Crystal  Symmetry  Method  Calculated band gap [eV]
monoclinic In2GaP2As  No. 5  r2SCANh  1.49